First-principles data

a-SiO2 surface with an areal OH density of 4.1 × 10¹⁴ cm⁻², reaction O-H* + O-GeBr3* → (O)2GeBr2* + HBr (later ligand exchange; following O-H* + GeBr4 → O-GeBr3* + HBr; the grafted Ge is bonded to one O of the surface), cell area 1.45 nm² / rev-vdW-DF2//r2SCAN+rVV10 (remark: r2SCAN+rVV10 missed its lab check on barriers; one patch of a glass that a learned potential made) / activation energy: 1.16 eV / reverse barrier from the adsorbed products: 0.43 eV
otherwise clean GaAs(001)-β2(2×4) surface, reaction AsH2C(CH3)3(g) + Cl* → AsHC(CH3)3* + HCl(g) (exchange with a surface group; the molecule's H atom bonds to the surface group's Cl atom, and the rest of the molecule stays on the surface) at a surface Ga atom at the trench's edge, adjacent As-H group, surface supercell of 2.55 nm² / r2SCAN+rVV10 (remark: not checked against measurements; a higher saddle may lie on the way; a lower path may exist; the barrier may be largely the molecule's release from another site) / transition-state energy relative to the adsorbed state: 2.25 eV / ΔETS with reactants at infinite separation as reference: 1.09 eV / reverse barrier from the adsorbed products: 1.36 eV
adsorbate-free In2O3(111) (bixbyite), ligand transfer O* + POCl3 → O-POCl2* + Cl*, which hands Cl to a top In atom (originally bonded to 5 O), 1.78 nm² supercell / HSE06-D3(BJ)//r2SCAN+rVV10 (remark: not checked against measurements; the ligand ends on another atom) / forward activation energy, relative to the initial state (IS): 0.31 eV / saddle-point energy relative to the separated reactants: -0.84 eV / Ea,rev: 2.49 eV / overall activation energy, taken as the largest climb from any state to a later one: 0.31 eV
H-terminated diamond(111), one H per top-layer C atom, etch step F2(g) → 2 F (near the surface, with no covalent bond to it), with none of the surface's bonds parted, where those two aren't free atoms, but lie 2.0 Å apart as the molecule's anion (the first reaction of F2 near the C-C back bond of (*C)3CH), cell area 0.88 nm² / r2SCAN+rVV10 (remark: this method missed its lab check on barriers; a spin crossing wasn't calculated; another bond may react more easily; no saddle was found) / barrier height above the first point on the reaction path: 0.00 eV
LaF3 (0001), ligand transfer F* + SnCl4 → Cl* + SnFCl3, which hands Cl to a top La atom (originally bonded to 9 F), 1.33 nm² supercell / RPBE//r2SCAN+rVV10 (remark: r2SCAN+rVV10 missed its lab check on barriers; a lower path may exist) / ΔE‡ relative to the adsorbed state: 1.31 eV / saddle-point energy relative to the separated reactants: 1.53 eV / reverse barrier from the adsorbed products: 0.91 eV / highest overall barrier between any state and a later state, with the desorption step counted: 1.53 eV
unpassivated Si0.5Ge0.5(100), p(2×2) buckled-dimer reconstruction, etch step (*Ge)(*Si)(*SiI)GeI → (*Ge)(*Si)GeI2 + *Si (I moving from its neighbour; once the site has reacted with 1 I2), cell area 1.22 nm² / RPBE//r2SCAN+rVV10 (remark: r2SCAN+rVV10 missed its lab check on barriers; a higher saddle may lie on the way; one random arrangement of the alloy; other bonds change too; the saddle covers only a later part of the step) / activation energy: 0.43 eV
hydrogen-terminated germanium (111) with one Ge-H bond per top-layer atom, etch step (*Ge)SiH2Cl + HF(g) → *GeH + SiH2ClF(g) (HF breaking the last Si-Ge back bond), cell area 1.25 nm² / HSE06-D3(BJ)//r2SCAN+rVV10 (remark: r2SCAN+rVV10 missed its lab check on barriers) / intrinsic activation barrier (referenced to the adsorbed reactants): 1.65 eV / saddle-point energy relative to the separated-reactant asymptote: 1.43 eV / reverse barrier from the adsorbed products: 2.37 eV
vitreous HfSiO4, reaction Si-O + NH3 → Si-NH2 + H-O of one molecule with one Si-O bond, mean of representative bonds, n = 3 / PBE0-D3(BJ) on r2SCAN+rVV10 geometries (remark: barely checked against measurements; a learned potential made the glass; probably about 0.2 eV too low, to judge by coupled cluster on molecules; the search is unsure in glasses with a metal; at some sites the attacked bond doesn't fully break; the search may have missed a lower form; includes the molecule's move from another atom, where it may react more easily; at some sites a higher saddle may lie on the way) / Ea (from the molecule's lowest state next to the bond): 2.40 eV
bare SrO-terminated tetragonal SrTiO3(001), etch step SF6(g) → 2 F (each on 2 Sr) + SF4 (on 1 Sr), where the SF4 is held only through its F, with no bond from its S to the surface (SF6 breaking its S-F bond), 1.21 nm² supercell / rev-vdW-DF2//r2SCAN+rVV10 (remark: not checked against measurements; a spin crossing wasn't calculated) / ΔE‡ relative to the adsorbed state: 0.11 eV / saddle-point energy relative to the separated reactants: -0.08 eV / Ea,rev: 1.19 eV / overall activation energy, taken as the largest climb from any state to a later one: 0.11 eV
otherwise clean InN(11-20) surface, reaction NH3(g) + H* → NH2* + H2(g) (exchange with a surface group; the molecule's H atom bonds to the surface group's H atom, and the rest of the molecule stays on the surface) at a surface In atom, 1.40 nm² supercell / RPBE//r2SCAN+rVV10 (remark: not checked against measurements; a higher saddle may lie on the way; a lower path may exist; the barrier may be largely the molecule's release from another site; the saddle covers only a later part of the step) / transition-state energy relative to the adsorbed state: 1.47 eV / ΔETS with reactants at infinite separation as reference: 0.46 eV / energetic span δE, max(Ej − Ei) with state j after state i, desorption included: 1.47 eV
5-coordinate surface site on α-AlF3(01-12), ligand transfer F* + SiCl(CH3)3 → Cl* + SiF(CH3)3, which hands Cl to a top Al atom (originally bonded to 5 F), 1.92 nm² supercell / HSE06-D3(BJ)//r2SCAN+rVV10 (remark: r2SCAN+rVV10 missed its lab check on barriers) / ΔE‡ relative to the adsorbed state: 0.67 eV / saddle-point energy relative to the separated reactants: -0.43 eV / reverse barrier from the adsorbed products: 0.66 eV
hydroxylated monoclinic-phase HfO2 (-111), OH site density 2.3 per nm² terminal plus 2.3 per nm² bridging, reaction O-H* + Sb(NMe2)3 → O-Sb(NMe2)2* + HNMe2 (first ligand exchange), 1.31 nm² supercell / RPBE//r2SCAN+rVV10 (remark: r2SCAN+rVV10 missed its lab check on barriers; the barrier may be largely the molecule's release from another site) / transition-state energy relative to the adsorbed state: 0.17 eV / ΔETS with reactants at infinite separation as reference: 0.61 eV / reverse barrier from the adsorbed products: 0.43 eV / energetic span δE, max(Ej − Ei) with state j after state i, desorption included: 0.61 eV
β-Si3N4(0001) with NH2 at 6.0 × 10¹⁴ cm⁻² and NH at 6.0 × 10¹⁴ cm⁻², reaction N-SiH2(NHtBu)* + N → N-SiH(NHtBu)* + NH (hydrogen abstraction by a radical; following N-H* + SiH2(NHtBu)2 → N-SiH2(NHtBu)* + tBuNH2; the grafted Si is bonded to one NH of the surface), cell area 1.50 nm² / r2SCAN+rVV10 (remark: not checked against measurements) / transition-state energy above the adsorbed reactants: 0.46 eV / saddle-point energy relative to the reactant asymptote: 0.29 eV / reverse barrier from the adsorbed products: 0.21 eV / overall barrier height including desorption, max(Ej − Ei) over all states i and later states j: 0.53 eV
clean (110) surface of Ta, reaction OMe* + H* → MeOH (ligand's removal by adsorbed hydrogen; following MeOH → OMe* + H*), 1.23 nm² supercell / rev-vdW-DF2//r2SCAN+rVV10 (remark: not checked against measurements) / activation energy: 2.45 eV / reverse barrier from the adsorbed products: 0.07 eV / energetic span δE, max(Ej − Ei) with state j after state i, desorption included: 3.27 eV
clean AlAs(001)-c(4×4)β, reaction SiH4(g) → SiH3* + H* (dissociative adsorption) at the two atoms of one dimer (bare As and bare As), the dimer is the middle one of its block, 1.28 nm² cell / RPBE//r2SCAN+rVV10 (remark: r2SCAN+rVV10 missed its lab check on barriers) / transition-state energy above the adsorbed reactants: 1.62 eV / saddle-point energy relative to the reactant asymptote: 1.78 eV / effective barrier (largest climb from any state to a later one along the reaction path): 1.78 eV
otherwise clean GaN(10-10), reaction C2H5* + H* → C2H6(g) (recombinative desorption) at two top atoms that face each other across a trough (Ga-C2H5 and N-H), 1.32 nm² cell / RPBE//r2SCAN+rVV10 (remark: r2SCAN+rVV10 missed its lab check on barriers) / energy barrier from a local minimum to a saddle point, largest along the path: 1.54 eV / reverse barrier from the adsorbed products: 0.87 eV
hydroxylated wurtzite ZnO(0001) with 5.6 bridging OH/nm², reaction O-H* + InMe2(dmp) → O-InMe(dmp)* + CH4 (first ligand exchange; dmp = 3-dimethylaminopropyl), 1.08 nm² supercell / ωB97M-V//r2SCAN+rVV10 (remark: r2SCAN+rVV10 missed its lab check on barriers; the polar slab has an unscreened field) / forward barrier from an intermediate state: 1.15 eV / ΔETS with reactants at infinite separation as reference: -0.66 eV / reverse barrier from the adsorbed products: 1.24 eV
InP(110) surface without adsorbates, reaction WF6 → WF5* + F* (dissociative adsorption), 1.47 nm² supercell / rev-vdW-DF2//r2SCAN+rVV10 (remark: r2SCAN+rVV10 missed its lab check on barriers) / transition-state energy relative to the adsorbed state: 0.85 eV / ΔETS with reactants at infinite separation as reference: 0.27 eV / reverse reaction barrier: 0.57 eV / overall reaction barrier, maximum energy rise from any state to a subsequent state: 0.85 eV
otherwise H-covered Ge(001)-2×1, reaction SiHCl3(g) → SiHCl2* + Cl* (dissociative adsorption; SiHCl2 goes to the Ge atom and Cl to the Sn atom) at neighbouring atoms of two dimers in one row (bare Ge and bare Sn), 2.56 nm² cell / HSE06-D3(BJ)//r2SCAN+rVV10 (remark: r2SCAN+rVV10 missed its lab check on barriers) / transition-state energy relative to the adsorbed state: 0.45 eV / ΔETS with reactants at infinite separation as reference: -0.24 eV / reverse reaction barrier: 1.65 eV / overall reaction barrier, maximum energy rise from any state to a subsequent state: 0.45 eV
otherwise clean GaAs(110) surface, reaction CH3* + H* → CH4(g) (recombinative desorption) at two bonded surface atoms (Ga-CH3 and Sb-H), 1.35 nm² supercell / RPBE//r2SCAN+rVV10 (remark: r2SCAN+rVV10 missed its lab check on barriers) / activation energy: 1.17 eV / reverse barrier from the adsorbed products: 2.02 eV
vitreous ZrSiO4, reaction Si-O + H2 → Si-H + H-O of one molecule with one Si-O bond, mean of representative bonds, n = 3 / r2SCAN+rVV10 (remark: barely checked against measurements; a learned potential made the glass; probably about 0.2 eV too low, to judge by coupled cluster on molecules; the search is unsure in glasses with a metal; at some sites the attacked bond doesn't fully break; at some sites it includes the molecule's move from another atom, where it may react more easily) / Ea (from the molecule's lowest state next to the bond): 2.35 eV
amorphous Si2N2O with 1.7 NH2, 3.4 OH and 3.4 NH per nm², etch step (*NH)(*O)SiF2 + HF(g) + HF(g) → (*NH)SiF3 + *OH + HF(g) (HF breaking the Si-O back bond, with a second HF as the proton's relay; once the site has reacted with 1 HF), at the Si that starts bonded to F at 1.58, F at 1.60, O at 1.62 and N at 1.68 Å, whose 1.62 Å bond breaks, 1.18 nm² cell / RPBE//r2SCAN+rVV10 (remark: r2SCAN+rVV10 missed its lab check on barriers; a higher saddle may lie on the way; a proton is already shared or passed in the adsorbed state; its edge-sharing tetrahedra may be unusually reactive; one patch of a glass that a learned potential made; one site of one small amorphous model; the saddle covers only a later part of the step; the surface is metastable, as it has a lower form) / intrinsic activation barrier (referenced to the adsorbed reactants): 1.94 eV
fluorinated m-ZrO2(-111) with 18.0 F/nm², ligand transfer F* + BBr3 → Br* + BFBr2, which hands Br to a top Zr atom (originally bonded to 5 F and 3 O), 1.33 nm² supercell / RPBE//r2SCAN+rVV10 (remark: r2SCAN+rVV10 missed its lab check on barriers; a higher saddle may lie on the way; the starting site has a lower form; the surface is metastable, as it has a lower form) / ΔE‡ relative to the adsorbed state: 1.19 eV / saddle-point energy relative to the separated reactants: 1.56 eV / energy barrier of the back reaction from an intermediate: 0.01 eV
Si(111), with one CH3 on each top Si atom, etch step (*Si)3Si(CH3) + HF(g) + HF(g) → (*Si)3SiF + CH4(g) + HF(g) (HF replacing CH3, with a second HF as the proton's relay), 1.15 nm² cell / HSE06-D3(BJ)//r2SCAN+rVV10 with a ωB97M-V cluster correction (remark: r2SCAN+rVV10 missed its lab check on barriers; a lower path may exist) / intrinsic activation barrier (referenced to the adsorbed reactants): 2.35 eV / saddle-point energy relative to the separated-reactant asymptote: 1.91 eV / reverse barrier from the adsorbed products: 3.70 eV
TiN(100) surface without adsorbates, reaction TaCl5 → TaCl4* + Cl* (dissociative adsorption), 1.16 nm² supercell / RPBE//r2SCAN+rVV10 (remark: r2SCAN+rVV10 missed its lab check on barriers) / transition-state energy relative to the adsorbed state: 1.04 eV / ΔETS with reactants at infinite separation as reference: -1.11 eV / reverse reaction barrier: 0.87 eV
hydroxylated rutile SnO2(110) at terminal and bridging OH coverages of 4.7 and 4.7 per nm², reaction O-H* + Sn(NEtMe)4 → O-Sn(NEtMe)3* + HNEtMe (first ligand exchange), 1.29 nm² supercell / r2SCAN+rVV10 (remark: this method missed its lab check on barriers; a barrierless path may exist; a lower path may exist; crowded by its periodic images; other bonds change too; sensitive to the slab's thickness) / transition-state energy relative to the adsorbed state: 0.00 eV / ΔETS with reactants at infinite separation as reference: -1.07 eV / reverse barrier from the adsorbed products: 0.92 eV
organosilicate glass (SiCOH) with one methyl group to three Si (modelled as Si30C10O55H30), reaction Si-CH3 + HBr → Si-Br + CH4 of one molecule with one Si-CH3 bond, at the bond with the lowest transition state found / r2SCAN on r2SCAN+rVV10 geometries (remark: barely checked against measurements; the glass is a bond-switching model; probably about 0.2 eV too low, to judge by coupled cluster on molecules) / Ea (from the molecule's lowest state next to the bond): 1.70 eV
hydrogenated amorphous silicon, with 10% H (modelled as H12Si108), reaction Si-Si + CH3OH → Si-OCH3 + H-Si of one molecule with one Si-Si bond, mean over 3 typical bonds / r2SCAN+rVV10 (remark: barely checked against measurements; a learned potential made the glass; probably about 0.2 eV too low, to judge by coupled cluster on molecules; many such bonds gave no path; at some sites the attacked bond doesn't fully break; at some sites a higher saddle may lie on the way) / Ea (from the molecule's lowest state next to the bond): 2.57 eV
clean (111) surface of Pt, reaction AlMe2(OiPr) → AlMe(OiPr)* + Me* (dissociative adsorption), 1.07 nm² supercell / rev-vdW-DF2//r2SCAN+rVV10 (remark: r2SCAN+rVV10 missed its lab check on barriers; a higher saddle may lie on the way; a lower path may exist; its electronic state is in doubt; the saddle covers only a later part of the step) / forward barrier from an intermediate state: 0.02 eV / ΔETS with reactants at infinite separation as reference: -2.36 eV
hydroxylated anatase TiO2(001), OH_t density = 4.7 nm⁻² (t = terminal), reaction O-H* + TiI4 → O-TiI3* + HI (first ligand exchange), 1.28 nm² supercell / HSE06-D3(BJ)//r2SCAN+rVV10 (remark: r2SCAN+rVV10 missed its lab check on barriers; a lower path may exist; the saddle may be that of another motion) / forward barrier from an intermediate state: 1.26 eV / ΔETS with reactants at infinite separation as reference: -0.73 eV / reverse barrier height with respect to an intermediate: 1.46 eV / energetic span δE, max(Ej − Ei) with state j after state i, desorption included: 1.71 eV
bare (11-20) face of AlN, reaction N2H4(g) → N2H3* + H* (dissociative adsorption; N2H3 goes to the Al atom and H to the N atom) at two bonded surface atoms (bare Al and bare N), cell area 1.07 nm² / rev-vdW-DF2//r2SCAN+rVV10 (remark: r2SCAN+rVV10 missed its lab check on barriers) / transition-state energy above the adsorbed reactants: 1.69 eV / saddle-point energy relative to the reactant asymptote: -0.73 eV / reverse barrier height: 1.15 eV
vitreous Zr2Al2O7, reaction Zr-O + NH3 → Zr-NH2 + H-O of one molecule with one Zr-O bond, scissile Zr–O bond of 2.03 Å, picked for low TS and product energy, attacked Zr bound to 7 O, leaving O bound to 1 Al and 2 Zr at angles of 104° and 129° to the bond / PBE0-D3(BJ) on r2SCAN+rVV10 geometries (remark: barely checked against measurements; a learned potential made the glass; other bonds change too; probably about 0.2 eV too low, to judge by coupled cluster on molecules; the search is unsure in glasses with a metal; includes the molecule's move from another atom, where it may react more easily; the attacked bond doesn't fully break) / Ea (from the molecule's lowest state next to the bond): 1.40 eV